First-principles data

DFT (r2SCAN) run on tetragonal Pd₂AuIn₂ [P4/mbm] finished: gold electric field gradient (Vzz) = 16.9 ×10²¹ V/m², electric field gradient asymmetry η at the gold nucleus = 0.00
r²SCAN+U run on triclinic BiCoF₆ [P1̄] finished: bismuth electric field gradient (Vzz) = 4.95 ×10²¹ V/m², electric field gradient asymmetry η at the bismuth nucleus = 0.86, unsigned quadrupole coupling constant (QCC) of Bi = 50.5 MHz, highest NQR transition frequency for Bi = 7.89 MHz
DFT (r2SCAN) run on Hf2ZrPt [P4/mmm] finished: platinum electric field gradient (Vzz) = -21.3 ×10²¹ V/m², electric field gradient asymmetry η at the platinum nucleus = 0.00
DFT (r2SCAN) run on hexagonal LaAgHg [P6̄m2] finished: mercury electric field gradient (Vzz) = 39.1 ×10²¹ V/m², electric field gradient asymmetry η at the mercury nucleus = 0.00, unsigned quadrupole coupling constant (QCC) of Hg = 366 MHz, highest NQR transition frequency for Hg = 183 MHz